DFT results

r2SCAN meta-GGA run on Li3Cu8 (#2), (11-3) facet finished: work function = 3.79 eV
r2SCAN meta-GGA run on YHf2B6 (#191), (20-21) facet finished: work function = 3.43 eV
r2SCAN meta-GGA run on gamma-titanium aluminide (#123), (100) facet finished: work function = 4.40 eV
r2SCAN meta-GGA run on Ho5Tl3 (#140), (112) facet finished: work function = 3.00 eV